First-principles data

DFT (PBEsol) predicts that Cu1 Hf2 Pd1 Ti2 in Cmm2 (superlattice with a 2 + 2 repeat) has a density of states within about 0.4 eV of the Fermi level of 0.678 states/eV per atom.
PET-OMAD-S (machine-learned potential) predicts that Ag1 P1 Rb2 in Cmcm has an energy of formation of -0.3 eV/atom.
r2SCAN meta-GGA gives Al2S2Te in I41md a mean electron mass of 0.50 m_e.
DFT (PBEsol) gives Bi1 O3 Y1 in P-3m1 (superlattice with a 2 + 2 repeat) a hole mass (harmonic mean over directions) of 0.921 m_e, a shear modulus (Hill average) of 40.00 GPa, a Young's modulus (Hill average) of 109.5 GPa, an elastic constant C11 of 213.2 GPa, an elastic constant C12 of 138.5 GPa and an elastic constant C13 of 102.2 GPa.
PET-OMat-S (machine-learned potential) predicts that Fe1 Pt2 W1 in P4/mmm has a bulk modulus of 224 GPa.
PET-OMAD-S (machine-learned potential) predicts that Hf1 Mo2 N4 Ti1 V4 in Pmn21 (superlattice with a 2 + 2 repeat) has a bulk modulus of 180 GPa.
SevenNet-l3i5 (machine-learned potential) predicts that In1 Nb6 Sn1 in Pm-3 (superlattice with a 1 + 1 repeat) has a bulk modulus of 161 GPa.
AM05 predicts that ordered Mo0.5W0.5V4 in P4/m (superlattice with a 1 + 1 repeat) has a density of states within about 0.4 eV of the Fermi level of 1.357 states/eV per atom.
MEAM (force field) predicts that Co1 Fe1 Mn2 in C2/m (superlattice with a 2 + 2 repeat) has a volume of 12 Å³/atom.
r2SCAN meta-GGA predicts that As1 Ca2 P1 Pb2 in P4mm has a density of 5.901 g/cm³, a mean distance to the nearest neighbour of 2.710 Å, a lattice constant a of 4.281 Å, a lattice constant c of 9.218 Å and a mean distance from Pb to its nearest neighbour of 2.606 Å.
DFT (PBEsol) predicts that Ga1 Hf2 Ni2 Pd2 Zn1 in P-4m2 (superlattice with a 2 + 2 repeat) has an energy of formation of -0.6 eV/atom.
HSE06 hybrid DFT gives ordered YSi1.5Ge1.5 in C2/m (superlattice with a 2 + 2 repeat) a density of states within about 0.4 eV of the Fermi level of 0.280 states/eV per atom.
rVV10 gives Cl1 H2 I3 Lu1 Y1 in P3m1 (superlattice with a 2 + 2 repeat) a hole mass (harmonic mean over directions) of 1.603 m_e.
HSE06 hybrid DFT predicts that C1 Hg1 N2 in R-3m has a density of 7.072 g/cm³, a mean distance to the nearest neighbour of 1.527 Å, a lattice constant a of 3.677 Å, a lattice constant c of 14.47 Å and a mean distance from Hg to its 6 nearest neighbours of 2.432 Å.
r2SCAN meta-GGA predicts that ZnSe in P42/mnm has a mean electron mass of 0.14 m_e. In experiments on ZnSe (zincblende, F-43m), the electron mass is 0.145 m_e (300 K).
LAK predicts that N1 Ta2 Zr1 in P4/nmm has a reflectance at 589 nm of 51.39 %, a refractive index at 589 nm of 2.359, an extinction coefficient at 589 nm of 2.851, a refractive index at 193 nm of 2.108 and an extinction coefficient at 193 nm of 2.467.